Calculated properties

With PBEsol+DMFT, we obtain for Zn substituting for Al (next to 1 Al, 10 Fe and 3 Ga) in Fe7GaAl4 [P-3m1] (1 in 12) a largest long-lived d-shell local moment in the paramagnetic state of 1.393 Bohr magnetons and a maximum instantaneous local moment of a d shell of 2.142 Bohr magnetons. Calculations on a Zn-on-Mg substitution (Zn_Mg) (site 1 of 2) in clinopyroxene MgGeO3 (1/8 substitution) with r²SCAN+rVV10 yield an energy of substitution of 3.10 eV.